First-principles data

[hybrid DFT (HSE06)] Cd2Zn3S4Se [Imm2]: computed band gap = 2.3 eV